Computed values

Measurements on Fe (bct, I4/mmm) find a saturation moment per atom of 2.2 μB (40 K, 0.8 nm film on MgO(001), Au capped, polarised neutron reflection). r2SCAN predicts that Fe (No. 139) (+1.6% strain along the [100] axis, no transverse cell relaxation) has a total magnetic moment per atom of 0.0 μ_B/atom.
rVV10 predicts that WMoO6 (No. 6) ((001) in-plane biaxial strain of -1.5%) has an average in-plane normal stress (+ tensile, − compressive) of -4.465 GPa.
As measured, BaF2 (Fm-3m) has a band gap of 10.5 eV. LDA gives orthorhombic BaF2 (Pnma) a calculated band-gap energy of 6.6 eV.
Measurements on Si3N4 (amorphous) find an electron mass of 0.5 m_e (film, approximate value). PBEsol predicts that α-Si3N4 (-1.5% uniaxial strain parallel to [0001]) has a conduction-band effective mass of 0.68 m₀.